Calculated properties

[DFT-PBEsol] LiS₂Y [R-3m] (remark: without LO-TO splitting): top zone-centre optical mode = 310 cm⁻¹
[DFT-PBEsol] Au2CdI4 [P-42m] (remark: without LO-TO splitting): top zone-centre optical mode = 146 cm⁻¹
[DFT-r2SCAN] Ag2Au2SnPbO4 [C2], +1% biaxial strain in the (001) plane, other dimensions held (remark: without LO-TO splitting): top zone-centre optical mode = 542 cm⁻¹
[r2SCAN+D3(BJ)] VF5 [Cc] (remark: without LO-TO splitting): top zone-centre optical mode = 846 cm⁻¹